Simulation summary

Q: What does DFT (r2SCAN) give for hexagonal WSiB (space group P6₃mc, hexagonal)?
A: The cell volume per atom is 12.1 Å^3/atom.

Task: estimate the DFT (r2SCAN) result for YRu2O5 (space group Pnma).
Answer: cell volume per atom 10.9 Å^3/atom

Task: estimate the DFT (r2SCAN) result for orthorhombic Co₂MnO₅(OH) (space group Pmn2₁, orthorhombic).
Answer: cell volume per atom 8.0 Å^3/atom

Q: What does DFT (r2SCAN) give for tetragonal V₂RuAg (space group I4̄m2, tetragonal)?
A: The cell volume per atom is 14.4 Å^3/atom.

Q: What does r2SCAN+rVV10 give for chalcopyrite zinc tin nitride?
A: The cell volume per atom is 13.4 Å^3/atom.

Q: What does DFT (r2SCAN) give for orthorhombic BaMn₂SbP (space group Cmcm, orthorhombic)?
A: The cell volume per atom is 25.0 Å^3/atom.

Task: estimate the vdW-DF-cx result for tetragonal PdSe₂O₇ (space group I4/m, tetragonal).
Answer: cell volume per atom 16.8 Å^3/atom

Q: What does DFT (r2SCAN) give for tetragonal MnFe₃Al₈ (space group P4₂/mnm, tetragonal)?
A: The cell volume per atom is 12.8 Å^3/atom.